Computed values

## Rb2Zn2Se2S [C2/m]
r²SCAN+rVV10 results
hole mass (along b): 0.46 m_e
hole mass (at 18° from the normal to the ab plane): 3.6 m_e

## AgAuF3 [P2_1/c]
r²SCAN results
hole mass (along b): 7.5 m_e
hole mass (along c): 22 m_e

## Na2H4Te2O7 [P-1]
r²SCAN results
hole mass (at 2° from [101]): 2.3 m_e
hole mass (at 25° from the normal to the bc plane): 9.0 m_e
hole mass (at 13° from b): 13 m_e

## K3Co2PaO6 [C2/m]
r²SCAN+U results
hole mass (at 2° from a): 3.2 m_e
hole mass (along b): 3.3 m_e
hole mass (at 2° from the normal to the ab plane): 12 m_e

## Sr4GeS5 [I4]
r²SCAN+rVV10 results
hole mass (in the ab plane): 8.8 m_e
hole mass (along c): 0.77 m_e

## Li4MnFeO6 [C2]
r²SCAN+U results
hole mass (along b): 1.9 m_e
hole mass (at 16° from the normal to the ab plane): 2.3 m_e
hole mass (at 16° from a): 37 m_e

## C6H7BrO3 [P212121]
r²SCAN+rVV10 results
hole mass (along c): 6.0 m_e
hole mass (along a): 6.6 m_e
hole mass (along b): 11 m_e

## In(O2)F4 [C2/m]
r²SCAN+rVV10 results
hole mass (along b): 2.3 m_e
hole mass (at 24° from the normal to the bc plane): 3.1 m_e
hole mass (at 13° from [10−1]): 12 m_e

## Cs2S [Pnma]
r²SCAN+rVV10 results
hole mass (along b): 1.7 m_e
hole mass (along c): 2.0 m_e
hole mass (along a): 4.6 m_e

## Mo2O3(PO4)2 [P2_1/m]
r²SCAN results
hole mass (along b): 1.5 m_e
hole mass (at 2° from [101]): 6.6 m_e
hole mass (at 13° from [10−1]): 36 m_e

## CuFe2Rh3S8 [R3m]
r²SCAN results
hole mass (in the ab plane): 3.7 m_e
hole mass (along c): 1.4 m_e

## K2MoOCl5 (potassium oxopentachloromolybdate(V)) [I4mm]
r²SCAN+U+rVV10 results
hole mass (in the ab plane): 1.9 m_e
hole mass (along c): 1.1 m_e

## C9H13ClNO2P [P-1]
r²SCAN+rVV10 results
hole mass (along b): 3.8 m_e

## Rb2Pb2TeO6 [C2/m]
r²SCAN results
hole mass (along a): 0.77 m_e
hole mass (along b): 0.77 m_e

## SrAl4O7 (strontium dialuminate) [Pmn2_1]
r²SCAN results
hole mass (along c): 5.0 m_e
hole mass (along b): 10 m_e
hole mass (along a): 15 m_e

## TlAgBaCl6 [P312]
r²SCAN+rVV10 results
hole mass (in the ab plane): 6.3 m_e
hole mass (along c): 6.9 m_e

## La6CoGe2S14 [P3]
r²SCAN results
hole mass (in the ab plane): 3.5 m_e
hole mass (along c): 4.2 m_e

## Ce3PuO4Cl4 [P4mm]
r²SCAN+U results
hole mass (in the ab plane): 17 m_e

## CaPdO3 [P6_322]
r²SCAN results
hole mass (in the ab plane): 15 m_e
hole mass (along c): 1.7 m_e

## RbUBr4 [C2/c]
r²SCAN+U results
hole mass (along c): 0.092 m_e
hole mass (normal to the bc plane): 9.1 m_e
hole mass (along b): 10 m_e

## C13H11NS2 [P-1]
r²SCAN+rVV10 results
hole mass (at 8° from c): 1.2 m_e
hole mass (at 3° from a): 5.7 m_e
hole mass (at 3° from the normal to the ac plane): 22 m_e

## K3PuO4 [Cmmm]
r²SCAN results
hole mass (along c): 2.6 m_e
hole mass (along a): 38 m_e

## Li3Ni2RuO6 [C2/m]
r²SCAN+U results
hole mass (along b): 1.4 m_e
hole mass (along a): 1.5 m_e

## CsNiPdF5 [Imma]
r²SCAN+U results
hole mass (along a): 0.49 m_e
hole mass (along c): 13 m_e
hole mass (along b): 20 m_e